Calculated properties

At the r²SCAN level, HfZr2Ir3Sb3 [P3m1] shows a magnetic moment of 0.00 μB per atom. According to r²SCAN+rVV10, Ca₂MnN₃ [Immm] has a magnetic moment of 0.19 μB per atom. According to optB86b-vdW, P [I4/mmm] has a magnetic moment of 0.00 μB per atom. According to r²SCAN+rVV10, CoAuSe₂Br₄ [P2₁] has a magnetic moment of 0.00 μB per atom. According to r²SCAN, RhP₂O₇ [P2₁] has a magnetic moment of 0.00 μB per atom. According to r²SCAN+rVV10, ZnTaO₃F [Pc] has a magnetic moment of 0.00 μB per atom. According to PBEsol, Rb₂KCuSe₂ [R3m] has a magnetic moment of 0.00 μB per atom. According to r²SCANh, LuHfTaO₆ [Cm] has a magnetic moment of 0.00 μB per atom. At the r²SCAN level, BaNH [Pnma] shows a magnetic moment of 0.00 μB per atom. According to r²SCAN+U, Mn₂V₂O₇ [P3̄1m] has a magnetic moment of 0.00 μB per atom. According to r²SCAN, Na5InS4 [Pmmn] has a magnetic moment of 0.00 μB per atom. At the r²SCAN level, Mn₃Ni₄Sn [I4/mmm] shows a magnetic moment of 1.81 μB per atom. According to r²SCAN, Ba₂NbO₃N [Cmcm] has a magnetic moment of 0.00 μB per atom. At the r²SCAN+rVV10 level, KMg₄BiSb₂ [R3̄m] shows a magnetic moment of 0.00 μB per atom. At the r²SCAN level, BaAgAl₂Sn [P4/nmm] shows a magnetic moment of 0.00 μB per atom. At the r²SCAN level, LuFe4Si2 [Cmmm] shows a magnetic moment of 1.28 μB per atom. According to r²SCAN+rVV10, VCl₂·2H₂O [Cmcm] has a magnetic moment of 0.00 μB per atom. At the r²SCAN+rVV10 level, Na₂Sc₂Sb₂O [I4/mmm] shows a magnetic moment of 0.00 μB per atom. According to r²SCAN, Y3Ni2CuAl3 [P-62m] has a magnetic moment of 0.00 μB per atom. At the r²SCAN level, ScAu₂Si₂ [I4/mmm] shows a magnetic moment of 0.00 μB per atom. According to r²SCAN+rVV10, TlOBr [R3̄m] has a magnetic moment of 0.00 μB per atom. At the PBE level, BeUN2 [I-42d] shows a magnetic moment of 0.50 μB per atom. At the r²SCAN level, BeBCN₃ [P2₁] shows a magnetic moment of 0.00 μB per atom. According to HSE06, Li2C2O4 [P21/c] has a magnetic moment of 0.00 μB per atom.